{"compound": "Cr2SrAs2", "space_group": "I4/mmm", "method": "r2SCAN meta-GGA", "vibrational free energy at 50 K [meV per atom]": 28, "vibrational free energy at 100 K [meV per atom]": 24, "vibrational free energy at 200 K [meV per atom]": 3, "vibrational free energy at 298 K [meV per atom]": -29, "vibrational free energy at 600 K [meV per atom]": -169, "vibrational free energy at 1000 K [meV per atom]": -415}
{"compound": "BeZnSe2", "space_group": "Pmc21", "method": "r2SCAN meta-GGA", "high-frequency dielectric constant ε∞": 5.94, "vibrational part of the static dielectric constant": 2.55, "refr. index": 2.44, "Δn": 0.040, "reflectivity below the band gap": 0.175, "electronic contribution to the polarizability [Å³ per formula unit]": 11.8}
{"compound": "K2MgC2O6", "space_group": "R-3m", "method": "r2SCAN meta-GGA", "first-neighbor distance r(C–O) [angstrom]": 1.29, "first-neighbor distance r(Mg–O) [angstrom]": 2.09, "first-neighbor distance r(K–O) [angstrom]": 2.73}
{"compound": "icosahedral boron arsenide (B6As)", "system": "300 K", "method": "r2SCAN meta-GGA", "frequency at which the normalised accumulated lattice thermal conductivity for 100 nm crystallites reaches 50% [cm⁻¹]": 203, "frequency at which the normalised accumulated lattice thermal conductivity for 100 nm crystallites reaches 90% [cm⁻¹]": 423}